With DD-PBE0 on HSE06 geometries, we obtain for the point defect Rh_{Ti} in tetragonal strontium titanium oxide (I4/mcm) (charge state +1, total spin 1, approximate point group C1) (remark: some of the distortion may be the host's own) a summed spin population Σρ(O) of 0.90 electrons, a summed spin population Σρ(Rh) of 1.10 electrons, a summed spin population Σρ(Sr) of 0.01 electrons and a summed spin population Σρ(Ti) of -0.01 electrons.